Computed values

rev-vdW-DF2 run on reaction Ru(Me-amd)2(CO)2* + O* → Ru(Me-amd)2(CO)* + CO2* on Ru(0001) precovered with 5.0 O per nm², 1.59 nm² cell, Me-amd: N,N'-dimethylacetamidinate (remark: this method missed its lab check on clean surfaces' barriers; the barrier may be far too high, as the path may not begin at the reactant's lowest pose; a lower path, on which other bonds change too, may exist; the barrier may be too low, as DFT didn't follow the whole path; DFT didn't follow the whole path) finished: reaction barrier referenced to the separately adsorbed reactants = 2.70 eV
r2SCAN+rVV10 run on pristine monoclinic HfO2(001), surface Hf atom (bonded to 6 O; 0.9 Å below the adsorbate-free surface's top heavy atom) beside reacted iPrOH (split into C3H7O (on Hf) and H (on O)), adsorption density 0.95 nm⁻² (remark: the surface is metastable, as it has a lower form; other products may be lower) finished: minimum Hf–O bond length = 2.04 Å, d_max(Hf–O) = 2.22 Å